Formula, Case, Functional, Remark, Average Bader charge per surface H2O with 1 cation neighbor [e]
a free-standing (101) film of 6 cation layers cut from rutile (P42/mnm) TiO2, "2×1 cell, with 5 HF taken up on each face per 50 Å² cell", r2SCAN+rVV10, not checked against measurements, 0.06